Computed values

We ran MACE-MPA-0 (machine-learned potential) on α-silicon nitride (-0.5% (11-20) biaxial strain) and found that its energy difference ΔE with respect to the unstrained lattice is 0.775 meV/atom and its direction-averaged in-plane stress σ_ip (positive for tension) is -2.349 GPa.
When half-Heusler titanium cobalt antimonide (-1.2% axial strain in the [110] direction) is calculated with r2SCAN meta-GGA, the energy difference ΔE with respect to the unstrained lattice is 1.566 meV/atom and the σ (uniaxial, tension positive) is -2.501 GPa.
We ran PET-OMat-S (machine-learned potential) on the gadolinium yttrium germanide GdYGe2 (space group Amm2) (+0.5% (100) biaxial strain) and found that its energy difference ΔE with respect to the unstrained lattice is 0.516 meV/atom and its direction-averaged in-plane stress σ_ip (positive for tension) is 0.696 GPa.
We ran PET-OMAD-S (machine-learned potential) on the platinum palladium telluride PtPdTe4 (space group P2_1/c) (+1.2% axial strain in the [001] direction) and found that its energy difference ΔE with respect to the unstrained lattice is 0.542 meV/atom and its σ (uniaxial, tension positive) is 0.611 GPa.